Y3Zr2NbN6 (C2/m) was studied in DFT (r2SCAN), where its Nb NQCC (absolute value) equals 11.2 MHz and its highest-frequency Nb NQR line equals 1.86 MHz.

Within DFT (r2SCAN), GaAl2CrS6 (C2/c) is found to have an Al NQCC (absolute value) of 3.65 MHz, a highest-frequency Al NQR line of 0.989 MHz, an electric field gradient (EFG) V_zz at chromium nuclei of 0.60 ×10²¹ V/m², a Cr quadrupolar asymmetry parameter η_Q of 0.59, a Cr NQCC (absolute value) of 2.19 MHz and a highest-frequency Cr NQR line of 1.16 MHz.

MoB3 (R-3m) was studied in DFT (r2SCAN), where its B NQCC (absolute value) equals 0.698 MHz and its highest-frequency B NQR line equals 0.352 MHz.

Within DFT (r2SCAN), Mg2Zn2In (P4/mbm) is found to have a Zn NQCC (absolute value) of 7.82 MHz, a highest-frequency Zn NQR line of 2.34 MHz, an electric field gradient (EFG) V_zz at indium nuclei of 14.0 ×10²¹ V/m², an In quadrupolar asymmetry parameter η_Q of 0.00, an In NQCC (absolute value) of 261 MHz and a highest-frequency In NQR line of 43.6 MHz.

CsLuS2 (R-3m) was studied in r2SCAN+rVV10, where its Lu NQCC (absolute value) equals 400 MHz, its highest-frequency Lu NQR line equals 85.7 MHz, its electric field gradient (EFG) V_zz at sulfur nuclei equals -0.51 ×10²¹ V/m², its S quadrupolar asymmetry parameter η_Q equals 0.00, its S NQCC (absolute value) equals 0.856 MHz and its highest-frequency S NQR line equals 0.428 MHz.

Within DFT (r2SCAN), CaHfGe2O7 (C2) is found to have a Hf NQCC (absolute value) of 1167 MHz, a highest-frequency Hf NQR line of 237 MHz, an electric field gradient (EFG) V_zz at germanium nuclei of 5.26 ×10²¹ V/m², a Ge quadrupolar asymmetry parameter η_Q of 0.68, a Ge NQCC (absolute value) of 24.9 MHz and a highest-frequency Ge NQR line of 4.00 MHz.

C16H14I2N2 (P21/c) was studied in r2SCAN+rVV10, where its I NQCC (absolute value) equals 1845 MHz and its highest-frequency I NQR line equals 552 MHz.

BaUZrO6 (P-31c) was studied in DFT (r2SCAN), where its O NQCC (absolute value) equals 0.642 MHz and its highest-frequency O NQR line equals 0.184 MHz.